| formula | symmetry | system | theory | remark | theoretical band-gap energy [eV] |
|---|---|---|---|---|---|
| Al3Sc4N7 | R3m | - | HISS | - | 1.91 |
| NbSiC2 | P63mc | - | DFT-r2SCAN | - | 0.00 |
| hexagonal-diamond Ge | P63/mmc | +1.5% shear strain between [0001] and [11-20] | rSCAN | doubtful: the gap is so narrow that the bands may be crossed or inverted | 0.06 |
| Cu3V | Fm-3m | - | HSEsol | - | 0.00 |
| Mg5CaSe6 | C2/m | -0.5% (100) biaxial strain | DFT-PBEsol | - | 2.15 |
| InZn3AgS5 | P1 | - | r2SCAN0 | - | 3.43 |
| PbCdSSe | P63mc | on the lattice of HgCdSSe | DFT-HSE06 | - | 1.26 |
| Al4GaN5 | I4/m | at 4 GPa | DD-r2SCANH | - | 5.61 |